formula & symmetry & method & calculated energy band gap [eV] & expt. \\
\hline
InGaAs2 & Amm2 & PBE0+D3(BJ) & 1.28 & Ga0.5In0.5As (alloy, F-43m): band gap 0.72 eV (polycrystal, 300 K, direct, n = 5e16 to 2.5e18 cm-3, photoconductivity) \\